## monoclinic LiO6Zr3 in #8
MACE-MPA-0 (machine-learned potential) results
formation enthalpy: -3.18 eV atom⁻¹

## ZnSe in P63/mmc
DFT-LDA results
remark: doubtful: it includes the strain energy of another functional's geometry
formation enthalpy: -0.37 eV atom⁻¹
expt.: ZnSe (F-43m): formation enthalpy = -163.2 kJ/mol, or -0.8457 eV/atom (298 K)